* tetragonal Zr2CuAuIn2 (P-4m2, #115): r2SCAN (remark: doubtful: two programs disagree under PBEsol) index of refraction n for 193 nm light 1.453
* AuAgF6 (R-3), Hg substituting for Au, 1 in 4: PBEsol index of refraction n for 193 nm light 0.920
* D03 WTa3: optB88-vdW index of refraction n for 193 nm light 0.917
* wurtzite SiC, point defect S_C, site fraction 1/18: TPSS (remark: doubtful) index of refraction n for 193 nm light 3.591
* Mg4HfZr3Rh4Ga4 (P-43m): MS0 index of refraction n for 193 nm light 1.262, extinction coefficient at 193 nm 2.063
* cubic ZrAuIn (F-43m, #216): r2SCAN (remark: doubtful: two programs disagree under PBEsol) index of refraction n for 193 nm light 1.406
* cubic W4Ta7Mo5 (P-43m, #215): MS-PBEl (remark: doubtful) index of refraction n for 193 nm light 1.214
* cubic HgTe (F-43m, #216), point defect Sb_Hg, 6.25% Sb doping: PBEsol index of refraction n for 193 nm light 1.196, extinction coefficient at 193 nm 2.081